{"formula": "the third transition state in the aqueous cleavage of the In-O bond of In(OH)2(H2O)-OIn(OH)2(H2O) (a cluster model of In2O3) by HF2⁻ with NH4⁺", "case": "3 further explicit waters, etchant at 1 mol/L, its parts already together, a path on which the metal first binds the new group; at this point: In-O breaks", "xc": "ωB97M-V/SMD//B3LYP-D4", "Wiberg bond index of the In–O bond to the leaving group": 0.07, "IAO net charge q(In) of the central atom [e]": 1.60, "IAO charge on the leaving O [e]": -0.93}
{"formula": "first transition state for cleavage of the In–O bond in the In2O3 cluster model In(OH)2(H2O)-OIn(OH)2(H2O) by HF2⁻ in aqueous solution", "case": "3 further explicit waters, etchant at 1 mol/L, a path on which the metal first binds the new group; at this point: In-F forms and In-O breaks", "xc": "ωB97M-V/SMD//B3LYP-D4", "Wiberg bond index of the In–O bond to the leaving group": 0.40, "IAO net charge q(In) of the central atom [e]": 1.57, "IAO charge on the leaving O [e]": -0.90, "Wiberg bond index (WBI) for the incipient In–F bond": 0.15}
{"formula": "the third intermediate in the aqueous cleavage of the In-O bond of In(OH)2(H2O)-OSi(OH)3 (a cluster model of a silicate of In) by HF2⁻", "case": "3 further explicit waters, etchant at 1 mol/L, a path on which the metal first binds the new group; at this point: with the bond whole and a new group other than water on the metal", "xc": "ωB97M-V/SMD//B3LYP-D4", "Wiberg bond index of the In–O bond to the leaving group": 0.24, "IAO net charge q(In) of the central atom [e]": 1.58, "IAO charge on the leaving O [e]": -0.89}